Simulation summary

Experimentally, unstrained SiO2 (amorphous) has an electronic permittivity of 2.25 and a refractive index of 1.45 (infrared). When orthorhombic tridymite (silicon dioxide) in C2221 (+1.5% equibiaxial strain in (001), other strain components zero) is calculated with GGA-PBEsol, the min. optical phonon freq. at Γ (imag. as negative) is 42.74 cm-1, the direction-averaged optical dielectric constant is 2.183 and the orientationally averaged refractive index in the long-wavelength limit is 1.477.
When ordered Ta0.75Nb0.25Ir2 in P3m1 is calculated with PET-OMat-S (machine-learned potential), the min. optical phonon freq. at Γ (imag. as negative) is -87.69 cm-1.
We ran GGA-PBEsol on YHf2Zr in Pmm2 (uniaxially strained by +3.6% along [001]) and found that its min. optical phonon freq. at Γ (imag. as negative) is 64.92 cm-1.
When YScSi2O7 in C2 ((001) plane strained biaxially by +1.2%) is calculated with GGA-PBEsol, the min. optical phonon freq. at Γ (imag. as negative) is 120.9 cm-1, the direction-averaged optical dielectric constant is 3.467 and the orientationally averaged refractive index in the long-wavelength limit is 1.862.
When rhombohedral BFO in R3c (under 5 GPa) is calculated with GGA-PBEsol, the min. optical phonon freq. at Γ (imag. as negative) is 99.16 cm-1.
As measured, K2SiO3 (phase not stated) has a refractive index of 1.528 (at 589 nm, greatest principal value, 298 K). We ran GGA-PBEsol on potassium metasilicate (K2SiO3) in Cmc21 and found that its min. optical phonon freq. at Γ (imag. as negative) is 72.57 cm-1, its direction-averaged optical dielectric constant is 2.497 and its orientationally averaged refractive index in the long-wavelength limit is 1.580.
When LiGaSe2 in R3m (+2.4% shear strain between [1-100] and [0001]) is calculated with PET-OMAD-S (machine-learned potential), the min. optical phonon freq. at Γ (imag. as negative) is 52.12 cm-1.
We ran SevenNet-0 (machine-learned potential) on NaIO2H2 in Cmcm (remark: doubtful: it relaxed to a cell whose proportions differ from the given one's by over 8%) and found that its min. optical phonon freq. at Γ (imag. as negative) is -63.88 cm-1.
We ran GFN1-xTB (tight binding) on bulk Janus 3R-MoSSe (-3% equibiaxial strain in (0001), other strain components zero) (remark: doubtful: it relaxed to a cell whose proportions differ from the given one's by over 8%) and found that its min. optical phonon freq. at Γ (imag. as negative) is 175.1 cm-1.
We ran MACE-MPA-0 (machine-learned potential) on B2 nickel monoaluminide in Pm-3m (uniaxially strained by +3.6% along [001]) and found that its min. optical phonon freq. at Γ (imag. as negative) is 268.4 cm-1.
We ran GGA-PBEsol on ordered Sn0.25Si0.75 in P-4m2 and found that its min. optical phonon freq. at Γ (imag. as negative) is 88.36 cm-1.
When Ru2AsTe in Pmm2 is calculated with LDA, the min. optical phonon freq. at Γ (imag. as negative) is 60.82 cm-1.
We ran r²SCAN on zincblende indium(III) phosphide ((001) plane strained biaxially by +3%) and found that its min. optical phonon freq. at Γ (imag. as negative) is 280.8 cm-1.
We ran GGA-PBE on β-tin germanium and found that its min. optical phonon freq. at Γ (imag. as negative) is 69.15 cm-1.
We ran GFN1-xTB (tight binding) on Co3Ni2Si10 in C2/m and found that its min. optical phonon freq. at Γ (imag. as negative) is 32.78 cm-1.
We ran PET-MAD-S 1.6 (machine-learned potential) on SnSi2O6 in C2 (uniaxially strained by +3% along [100]) and found that its min. optical phonon freq. at Γ (imag. as negative) is 109.3 cm-1.